Formula	Case	Method	Remark	Result
H-Ge(111) surface with each top Ge atom singly terminated	etch step (*Ge)GeH2Cl → *GeCl + GeH2(g) (GeH2 leaving), 1.25 nm² supercell	r²SCAN+rVV10	the saddle covers only part of the step	Δμ$_⊥$ per cell (initial surface → TS, outward positive) -0.09 e Å; Hirshfeld atomic charge q(Cl) of the reacting atom at the TS -0.06 e
α-cristobalite SiO2(101) with 4.9 single silanols per nm²	reaction O-SiH2(NHtBu)* + MeOH → O-SiH2(OMe)* + tBuNH2 (co-reactant's ligand exchange; following O-H* + SiH2(NHtBu)2 → O-SiH2(NHtBu)* + tBuNH2; the grafted Si is bonded to one O of the surface), 1.63 nm² cell	r²SCAN+rVV10	the saddle covers only part of the step	Δμ$_⊥$ per cell (TS minus unreacted surface, positive toward vacuum) 0.31 e Å
clean Si$_{0.5}$Ge$_{0.5}$(100) p(2×2) with asymmetric dimers	etch step (*Ge)(*Si)(*SiI)GeI → (*Ge)(*Si)GeI2 + *Si (I moving from its neighbour; once the site has reacted with 1 I2), 1.22 nm² supercell	r²SCAN+rVV10	one random arrangement of the alloy; other bonds change too; the saddle covers only a later part of the step	Δμ$_⊥$ per cell (initial surface → TS, outward positive) 0.02 e Å; Hirshfeld atomic charge q(Ge) of the reacting atom at the TS 0.05 e; Hirshfeld atomic charge q(Si) of the reacting atom at the TS 0.08 e; Hirshfeld atomic charge q(I) of the reacting atom at the TS -0.02 e
F/NH-terminated a-Si$_3$N$_4$ (4.3 F/nm², 4.3 NH/nm²)	etch step (*N)3SiF + CF4(g) → (*N)2SiF2 + *N(CF3) (CF4 breaking the Si-N back bond), reacting Si: initial d(Si-F) = 1.58 Å, d(Si-N) = 1.73, 1.77, 1.80 Å, 1.73 Å bond broken, 1.16 nm² supercell	r²SCAN+rVV10	a structure isn't fully relaxed; one patch of a glass that a learned potential made; one site of one small amorphous model; the surface is metastable, as it has a lower form	Δμ$_⊥$ per cell (initial surface → TS, outward positive) 0.40 e Å; Hirshfeld atomic charge q(N) of the reacting atom at the TS -0.34 e; Hirshfeld atomic charge q(Si) of the reacting atom at the TS 0.48 e; Hirshfeld atomic charge q(C) of the reacting atom at the TS 0.41 e; Hirshfeld atomic charge q(F) of the reacting atom at the TS -0.17 e